Simulation summary

According to DFT-PBEsol, Cl diffusion along the coincidence interface of Rh(111) with β-Si3N4(0001) (matched at 25:3 surface cells, rotated by 30°, Si3N4 strained by 2% and 2%) (remark: the same calculation in r2SCAN missed its lab check; an idealized interface) has a Q = E_f + E_m along [-101] (E_f = 0 if no defect must form) of 3.17 eV, a Q = E_f + E_m along [1-21] (E_f = 0 if no defect must form) of 3.17 eV, a minimum activation energy over directions, referenced to bulk diffusion of 0.00 eV and a lowest grain-boundary diffusion activation energy relative to bulk, including the segregation energy of -2.22 eV.
According to r2SCAN+rVV10, the etch step (*N)3Si(NH2) + HF(g) + NH3(g) → (*N)3SiF + NH3(g) + NH3(g) (HF replacing NH2, with NH3 as the proton's relay) on NH2/NH-terminated a-Si3N4 (4.3 NH2 nm⁻², 4.3 NH nm⁻²) (at the Si atom initially coordinated to four N atoms at 1.73, 1.73, 1.79 and 1.79 Å, breaking the 1.73 Å bond, 1.16 nm² supercell) (remark: not checked against measurements; its edge-sharing tetrahedra may be unusually reactive; one patch of a glass that a learned potential made; one site of one small amorphous model; the surface is metastable, as it has a lower form) has a reaction energy from separated reactants to separated products of -1.07 eV, a final-state energy relative to the separated reactants (products still adsorbed) of -1.75 eV and an E(both gaseous products desorbed) − E(both adsorbed) of 0.68 eV.
According to one-shot HSE06 on r2SCAN+rVV10 orbitals and geometries, an unsupported 3-cation-layer HfO2 (101) slab cleaved from the tetragonal P42/nmc phase (4 adsorbed H2O per face per 45 Å² surface unit cell, indices based on a 3.6 × 3.6 × 5.2 Å unit cell) (remark: the same calculation in r2SCAN+rVV10 missed its lab check; the bare film is only metastable; it may have no barrier to the lower form; only metastable) has an integral adsorption energy per H2O, starting from the uncovered film (negative for exothermic uptake) of -0.961 eV.
At the HSE06 on r2SCAN geometries level, an O atom (bonded to 1 In and 2 Ga; 3.25 Å from the defect) at an O vacancy (charge +2; the missing O was bonded to 2 In and 1 Ga; nearest metals In at 2.3 Å, Ga at 2.7 Å, In at 2.8 Å, Ga at 3.1 Å and Ga at 3.3 Å) in amorphous indium gallium zinc oxide with an atomic ratio of In:Ga:Zn = 1:4:1 (remark: such values missed their lab check; a learned potential made the glass) shows a NQCC C_Q for ¹⁷O of 5.39 MHz.
At the HISS level, interstitial C near the interface of nitrided SiO2 on the polar faces of 4H-SiC (5.6 Å into the amorphous SiO2 from interface 2, the C face, (000-1), of 4H-SiC against nitrided SiO2, bonded to 2 O + 1 Si at charge +2, bonded to 1 O + 2 Si at charge -2) (remark: one site in one model; includes a wider rearrangement of the stack; its rebonding leaves an atom further out short of a bond; involves a charge that breaks a bond of the interface's own; the defect moves or rebonds away from this site; not converged with the cell's size; the same calculation in HSE06 missed its lab check) shows a defect level (0/-1) above E_V of 4H-SiC of 2.98 eV and a defect level (-1/-2) above E_V of 4H-SiC of 3.33 eV.
According to r2SCAN+rVV10, the reaction Si-H + HCl → Si-Cl + H2 of one molecule with one Si-H bond in amorphous hydrogenated silicon-rich nitride (SiN:H) with 13 atomic percent hydrogen (simulation cell Si52N56H16) (attack at Si bearing 1 H and 3 N, leaving H attached to 1 Si, one 1.48 Å bond chosen as representative) (remark: this method missed its lab check on reaction energies; the glass is a bond-switching model) has a Δ_rG at 25 °C and gas partial pressures of 1 bar each, with the by-product released as a gas of -0.82 eV, a Δ_rG at 400 °C and gas partial pressures of 1 bar each, with the by-product released as a gas of -0.73 eV and a Δ_rG at 900 °C and gas partial pressures of 1 bar each, with the by-product released as a gas of -0.63 eV.
At the HSE06 on r2SCAN geometries level, InAlP2 (P-4m2) with Mg on 12.5% of the In sites (1.4×10²¹ cm⁻³) (ordered alloy, periodic array of neutral dopants, at the undoped r2SCAN lattice, no spin-orbit coupling) (remark: not checked against measurements) shows an impurity scattering potential for holes (rms matrix element times cell volume) at q = 0.78 Å⁻¹ and 0.21 eV from the valence band edge of 28 eV Å³.
According to DFT-HSE06, palladium incorporated on the barium sublattice in tetragonal BaTiO3 (remark: the perfect host is probably unstable at 0 K; less sure for a partly filled d or f shell; the host's gap is unsure) has a transition level ε(2+/+) measured from the VBM of 0.37 eV, a transition level ε(2+/+) measured down from the CBM of 2.98 eV, a transition level ε(+/0) measured from the VBM of 0.92 eV, a donor ionization energy (+/0) of 2.43 eV, an acceptor ionization energy (0/−) of 2.78 eV and a transition level ε(0/−) measured down from the CBM of 0.57 eV.
At the LC-ωPBE-D3(BJ)/SMD//B3LYP-D4 level, the aqueous cleavage of the Si-C bond of SiH-CH2 at a corner of the cage Si4(CH2)6, whose other corners bear H (a cluster model of SiC) by HF (dissociative alternative pathway (not the lowest found), 3 added explicit waters, etchant concentration 1 M) (remark: this method missed its lab check) shows a Δ‡G at 25 °C (greatest increase from the reactants or any preceding local minimum) of 193.6 kJ/mol.
At the r2SCAN+rVV10 level, the reaction O-H* + Si2Cl6 → O-Si(SiCl3)Cl2* + HCl (first ligand exchange; SiCl3 = trichlorosilyl) on Si(100)-(2×1), with one OH and one H on each dimer, and every OH on the same side of the row (1.18 nm² cell) (remark: so low a frequency is only rough) shows a lower limit for the imaginary reaction-coordinate frequency of the activated complex of 36 cm-1.
At the DFT-r2SCAN level, an O atom (bonded to 1 In and 2 Ga; 3.35 Å from the defect) at an O vacancy holding one H (charge -1; as H on metal; the missing O was bonded to 1 Ga and 2 Zn; nearest metals Zn at 1.6 Å, Ga at 1.7 Å, Zn at 2.1 Å, Zn at 3.2 Å and Ga at 3.3 Å) in amorphous In-Ga-Zn oxide (In:Ga:Zn = 1:1:2) (remark: such values missed their lab check; a learned potential made the glass; it may ionize in a larger cell; metals trap two of the electrons, and in HSE06 such forms are almost never as stable as charge +1) shows a NQCC C_Q for ¹⁷O of 5.72 MHz and an asymmetry parameter of the nuclear quadrupole interaction of 0.12.
At the DD-r2SCAN level, titanium incorporated on the gallium sublattice paired with zinc incorporated on the gallium sublattice in beta-Ga2O3 (ground-state configuration in each charge state) (remark: the supercell may bias an open shell's anisotropy; not checked against measurements) shows a linear strain dependence of the formation energy under in-plane biaxial tension on (001), defect charge +1, Fermi level pinned at the valence band edge of -105 meV/% and a slope of defect formation energy vs. tensile strain, uniaxial stress along [100], charge +1, Fermi level at the valence band edge of -49 meV/%.
According to harmonic transition-state theory on optB88-vdW//rev-vdW-DF2, the reaction Zr(CH3CH(CH2)CH3)F3* + H* → ZrF3* + CH3CH(CH3)CH3* on Al-terminated D023-ZrAl3(110) (remark: the same calculation in rev-vdW-DF2 missed its lab check on barriers) has a base-10 logarithm of the per-site forward rate constant in s⁻¹ at 200 °C and unit coverages of -0.1, a base-10 logarithm of the per-site forward rate constant in s⁻¹ at 300 °C and unit coverages of 2.4, a base-10 logarithm of the per-site forward rate constant in s⁻¹ at 400 °C and unit coverages of 4.2 and a log10 of the site-normalized backward rate constant in s⁻¹ at unit coverages, 300 °C of 3.9.
According to r2SCAN+rVV10, (La, Na) co-doped Ruddlesden-Popper Sr5Ti4O13 (1 La and 1 Na on Sr sites per 2 formula units) (lowest-energy configuration located, stress-free cell, space-group symmetry P1, ideal RP axes chosen with a ≤ b) (remark: this method missed its lab check; functionals disagree on whether it's polar; the cell is polar, so this may be a frozen ferroelectric's response) has a frequency of the a-polarised soft phonon of 41 cm-1, a soft-mode frequency (E ∥ b) of 56 cm-1, a soft phonon frequency for polarization along c of 346 cm-1, a relative contribution of the soft mode to the lattice dielectric constant along a of 0.21, a soft-mode share of the b-axis lattice permittivity of 0.23 and a ratio of the soft-mode dielectric strength to the ionic permittivity along c of 0.43.
According to DFT-HSE06, Pt on Hf's site in HfZrO4 (space group Pc) (polar orthorhombic phase, Hf and Zr in alternate (001) planes, charge -3, spin 1/2, about C1 symmetry, nucleus: Zr with 7 O at 2.02 to 2.33 Å and 1 Pt at 2.77 Å, 2.77 Å from the atom with the most spin) (remark: this charge is never the stable one) has a Voronoi spin population of the atom of 0.010 electrons, a s-orbital spin population in the atom's PAW sphere of 0.001 electrons and a d-orbital spin population in the atom's PAW sphere of 0.006 electrons.
According to r2SCAN+rVV10//rev-vdW-DF2, the surface reaction SiCl2I(ads) → SiClI(ads) + Cl(ads) on ScSi(010) with mixed Sc/Si termination (c < a < b) (remark: not checked against measurements) has a reaction energy for separately adsorbed reactants and products of -0.99 eV.
According to RPBE//rev-vdW-DF2, *CHCHCHC + *O → *CCHCHC + *OH on Pt(111) has a reaction barrier referenced to the separately adsorbed reactants of 1.58 eV.
According to DFT-r2SCAN, an In atom (with a share of the trapped electrons; neighbours O at 2.17, 2.19, 2.19 and 2.27 Å; nearest metal In at 2.99 Å; 1.89 Å from the defect) at an O vacancy with one H 2.9 Å away (charge -1; as H on metal; the missing O was bonded to 3 In and 1 Zn; the metals nearest to the vacant site are In at 1.9 Å, In at 2.1 Å, Zn at 2.2 Å, In at 2.2 Å and In at 3.6 Å) in amorphous indium gallium zinc oxide with an atomic ratio of In:Ga:Zn = 4:1:1 (remark: not checked against measurements; a learned potential made the glass; it may ionize in a larger cell; metals trap two of the electrons, and in HSE06 such forms are almost never as stable as charge +1; without the cell's charged background, about 0.2 eV higher per unit of positive charge; with the core hole its sign may differ) has an In 1s binding energy shift in the initial-state approximation, relative to the In mean in the pristine film of 0.32 eV and an initial-state chemical shift of the In 1s XPS binding energy from the same atom's defect-free value of 0.12 eV.
According to ωB97M-V/SMD//B3LYP-D4 with no outer waters, V(H3SiO4)(H2O)5²⁺ (aq) (octahedral, triplet, ligand bound by 1 O, protonated at O ×3; ligand, in any protonation state: silicate) has a WBI between V and the ligand's donor O of 0.75, a min. V–O(aqua) Wiberg bond order (WBO) of 0.32 and a largest Wiberg index between vanadium and any aqua ligand of 0.36.
At the LAK on r2SCAN geometries level, an In atom (bonded to 5 O; 3.43 Å from the defect) at an O vacancy (charge 0; the missing O was bonded to 1 In and 2 Ga; nearest metals Ga at 1.5 Å, In at 1.6 Å, Ga at 2.6 Å, Ga at 3.3 Å and In at 3.4 Å) in In-Ga-O in the amorphous phase (In:Ga at. ratio 1:1) (remark: such values missed their lab check, which had only other elements; a learned potential made the glass; the sign means little, as η is near 1) shows a nuclear quadrupole interaction constant C_Q(¹¹⁵In) of -231 MHz.
At the RPBE on rescaled r2SCAN geometries level, a carbon interstitial defect in Mo3Al (space group Pm-3n) (ground-state configuration, C adjacent to 4 Mo and 2 Al, for CH4 reacting to give dissolved C and free H2) (remark: not checked against measurements) shows a heat of solution without zero-point correction of 3.82 eV and an E_sol incl. r2SCAN ZPE of 3.28 eV.
According to DFT-HSE06, osmium incorporated on the gallium sublattice in wurtzite GaN (ground-state configuration in each charge state) (remark: not checked against measurements) has a minimum principal component of the elastic dipole tensor for q = 0 (positive = expansive) of 1.3 eV, a P_2 (q = 0), elastic dipole tensor eigenvalue with P_1 ≤ P_2 ≤ P_3 (positive for expansion) of 3.7 eV and a highest principal component of the elastic dipole tensor, P_max (charge state 0, positive for expansion of the host) of 9.3 eV.
According to optB88-vdW//rev-vdW-DF2, the reaction Ir(CH2CHCHCH2)(Cp)* + H* → Ir(CH2CHCHCH2)* + CpH* on Ir(100) (remark: the same calculation in rev-vdW-DF2 missed its lab check; the path may rise further; only an estimate, as no saddle converged) has a reaction barrier referenced to the separately adsorbed reactants of 0.71 eV.
According to RPBE//rev-vdW-DF2, the reaction SiBr3Cl* → SiBr2Cl* + Br* on Si-terminated HfSi(210) (axes b < c < a) (remark: the reactant is unbound in this method, so this means little) has an intrinsic activation energy of the surface step, from the adsorbed reactant of 0.24 eV.
At the r2SCAN+rVV10 level, polar o-HfO2 with 6.25% of the cations replaced by Sc and 1.56% of the O sites left vacant as compensation (coherent with the (001) plane of the polar phase at +1% biaxial strain, in its own most stable orientation, one SQS supercell (Hf30Sc2O63)) shows an effective coordination number of scandium of 6.2, a d_mean(Sc), bond length of 2.139 Å, an effective coordination number of hafnium of 6.7, a d_mean(Hf), bond length of 2.131 Å, an effective coordination number of oxygen of 3.4 and a d_mean(O), bond length of 2.131 Å.
According to RPBE on r2SCAN geometries, Pd substituting for Cu in amorphous Cu50Zr50 (arithmetic mean over sites) (remark: not checked against measurements; a learned potential made the glass; some hops end in hardly any well; sites were chosen for an easy hop of the host's atom) has a barrier to jump into a neighbouring Cu vacancy of 0.70 eV.
According to LAK with a full core hole on r2SCAN geometries, an O atom (neighbours Zn at 1.84 Å (which has 3 O), Zn at 1.96 Å (4 O), Zn at 1.99 Å (3 O), Zn at 2.03 Å (4 O); 1.88 Å from the defect) at an O vacancy (charge 0; the missing O was bonded to 1 In and 4 Zn; nearest metals Zn at 1.7 Å, Zn at 1.7 Å, In at 2.3 Å, Zn at 2.3 Å and Zn at 2.4 Å) in In-Zn-O in the amorphous phase (In:Zn at. ratio 1:5) (broadened by 1 eV, energy scale aligned to the experimental peak of ZnO) (remark: such values missed their lab check; a learned potential made the glass; it may ionize in a larger cell) has an O K-edge absorption threshold (taken at a cross-section of 0.25 Mb) of 531.16 eV, an O K-edge XAS centroid (528–548 eV) of 538.84 eV, a location of the 1st of 2 maxima in the O K-edge absorption cross-section of 532.2 eV and an O K-edge NEXAFS peak energy (2nd peak out of 2) of 537.3 eV.
At the LAK ΔSCF on r2SCAN geometries level, amorphous In-Ga-Zn oxide (In:Ga:Zn = 5:1:3) (defect-free) (remark: such values missed their lab check; a learned potential made the glass) shows a Δ⟨BE(O 1s) − BE(In 3d)⟩ vs crystalline In2O3, max over 6 quenched samples of 0.08 eV, a 1 × standard deviation of the change in the average binding-energy difference, O 1s minus In 3d, over 6 melt-quenched models of 0.05 eV, a change in the mean O 1s − Zn 2p binding-energy difference relative to crystalline ZnO, mean over 6 quenched samples of -0.46 eV, a change in the average core-level binding-energy difference O 1s minus Zn 2p from crystalline ZnO, minimum among 6 quenched samples of -0.58 eV, a Δ⟨BE(O 1s) − BE(Zn 2p)⟩ vs crystalline ZnO, max over 6 quenched samples of -0.37 eV and a 1 × standard deviation of the change in the average binding-energy difference, O 1s minus Zn 2p, over 6 melt-quenched models of 0.09 eV.
At the transition-state theory with Eckart tunneling on PW6B95-D3(BJ)//ωB97X-D3(BJ) level, the gas-phase abstraction Ni(EtCp)2 + F → Ni(cyclo[C(CHCH3)CHCHCHCH])(EtCp) + HF (remark: not checked against measurements; in ωB97M-V at 300 °C it's limited by collisions, so only an upper bound; overstated, as the saddle lies below the reactants) shows a log₁₀ of the rate coefficient in cm³ molecule⁻¹ s⁻¹ at 100 °C in the high-pressure limit of -9.3, a log₁₀ of the rate coefficient in cm³ molecule⁻¹ s⁻¹ at 200 °C in the high-pressure limit of -9.2, a log₁₀ of the rate coefficient in cm³ molecule⁻¹ s⁻¹ at 300 °C in the high-pressure limit of -9.2 and a log₁₀ of the rate coefficient in cm³ molecule⁻¹ s⁻¹ at 400 °C in the high-pressure limit of -9.2.
At the HSE06 at r2SCAN's lattice level, aluminum incorporated on the yttrium sublattice paired with nitrogen incorporated on the oxygen sublattice in cubic Y2O3 (charge state 0, C1 symmetry) shows a ⟨d(Al–O)⟩ over 3 O neighbors of the defect Al of 1.860 Å and a N-Al bond distance at the defect site of 1.949 Å.
At the G0W0@ωB97X-D3(BJ)//ωB97X-D3(BJ) level, gaseous SnCl2(AsH3) (name: (arsine)dichlorotin) (remark: not checked against measurements) shows a binding energy of occupied level 8 counted down from the HOMO, degenerate levels counted once of 14.4 eV, a binding energy of occupied level 9 counted down from the HOMO, degenerate levels counted once of 15.6 eV, a binding energy of occupied level 10 counted down from the HOMO, degenerate levels counted once of 21.9 eV, a binding energy of occupied level 11 counted down from the HOMO, degenerate levels counted once of 23.7 eV and a binding energy of occupied level 12 counted down from the HOMO, degenerate levels counted once of 24.1 eV.
At the ωB97M-V/SMD//B3LYP-D4 level, aqueous-phase scission of the germanium–silicon bond in Ge(SiH3)3-SiH3 (a molecular model for SiGe) by the NH2O⁻ ion (3 additional explicit water molecules, 1 M etchant, direct pathway without adduct formation) (remark: this method missed its lab check) shows a G_rel of the reactant complex (RC) at 25 °C, with the infinitely separated reactants set to zero of 26.6 kJ/mol, a Gibbs free energy change from the separated reactants to the bond-cleaved intermediate bearing a new group on the central atom at 25 °C of 116.1 kJ/mol, a Gibbs free energy of TS2 (Ge–O bond formation with H transfer) relative to the separated reactants at 25 °C of 134.3 kJ/mol and a Gibbs energy ΔG of the post-reactive complex relative to the reactants at infinite separation (25 °C) of 48.5 kJ/mol.